crystal, symmetry, theory, result
RuIrTaSe₆, "Pmn2₁, #31", DFT (r2SCAN), calculated density 7.74 g/cm^3; formation energy ΔEcp relative to the most competing phases 37 meV atom⁻¹; cohesion energy 4.70 eV per atom
FeNi2, Cmcm, DFT (r2SCAN), magnetic polarization (J = μ_0M) from r2SCAN 1.48 T; magnetocrystalline anisotropy field from self-consistent r2SCAN calculations 0.4 T; upper bound on (BH)_max from self-consistent r2SCAN 346 kJ/m³; magnetic hardness parameter κ (self-consistent r2SCAN) 0.37
RhSbTeO₆, "P2₁, #4", r2SCAN+rVV10, volume per atom 12.1 Å^3/atom
LiNb₂B₆, "P6/mmm, #191", DFT (r2SCAN), incompressibility 244 GPa
Ir2MnSn, Pmmm, DFT (r2SCAN), formation energy -0.26 eV per atom
SrLuAgTe3, Cmcm, DD-r2SCANH with spin-orbit coupling, energy by which the lowest direct gap exceeds the band gap with the DD-r2SCANH functional 0.29 eV
ScV2Ge, P4/mmm, DFT (r2SCAN), calculated density 5.34 g/cm^3; formation energy ΔEcp relative to the most competing phases 52 meV atom⁻¹; cohesion energy 4.79 eV per atom; total DOS at the Fermi energy 0.57 per eV per atom
RbRaAs, "P6₃/mmc, #194", hybrid DFT (HSE06), theoretical band gap Eg 0.90 eV
CuTcO₃, "Cc, #9", r2SCAN+U, formation energy -1.29 eV per atom
Ba₂SnMo₂N₄, "P-1, #2", DFT (r2SCAN), calculated density 5.68 g/cm^3; formation energy ΔEcp relative to the most competing phases 82 meV atom⁻¹; cohesion energy 4.94 eV per atom; total DOS at the Fermi energy 0.25 per eV per atom
AuScGeO5, P-1, DFT (r2SCAN), volume per atom 13.1 Å^3/atom
AlHfVO₆, "Pna2₁, #33", r2SCAN+rVV10, net spin moment 0.00 Bohr magnetons per atom
Ga₂Ge₇, "P2₁/m, #11", DFT (r2SCAN), net spin moment 0.00 Bohr magnetons per atom
VSb₂O₆, "P-31m, #162", r2SCAN+U, theoretical band gap Eg 0.42 eV
NaSc₂Ti₂VN₆, "P-3m1, #164", DFT-PBEsol, volume per atom 10.2 Å^3/atom
CaRuSb₂Te₆, "P2/m, #10", DFT (r2SCAN), theoretical band gap Eg 0.18 eV